Simulation summary

Formula & Space group & Theory & Enthalpy of formation [eV/atom] \\
\hline
monoclinic In₆N₂AsPSb₂ & Cm & r2SCAN & 0.04 \\
tetragonal Ir₂Mg₂Si & P4/mbm & MACE-MPA-0 (machine-learned potential) & -0.52 \\
orthorhombic PtIrZr₂Si₂ & Pmn2₁ & r2SCAN & -1.22 \\
La2Co2B3C & P1 & MACE-MPA-0 (machine-learned potential) & -0.30 \\